Calculated properties

Compound	Symmetry	System	Method	Remark	Result	lab value
Na3AgIn2	Fd-3m	neutral In-on-Na antisite, 24-atom cell	r²SCAN	doubtful: the average over energy may be far from the value at the Fermi level itself, and can even change the other way	density of states within about 0.4 eV of the Fermi level 0.325 states/eV per atom	-
orthorhombic calcium fluoride	-	(010) surface, slab thickness = 3.6 Å	GGA-PBEsol	-	ionization energy 9.23 eV	CaF2 (Fm-3m): ionisation energy = 11.96 eV (printed as work function, counted from valence band top)